Calculated properties

When W substituting for V (8-fold site) in V5Si3 (P63/mcm) (1 in 20) is calculated with PBE, the substitutional energy is 0.93 eV.

We ran r2SCAN on SnSi$_2$CGe$_2$ (No. 8) and found that its density of states N(E) averaged over approximately E$_F$ ± 0.4 eV is 0.127 states/eV per atom.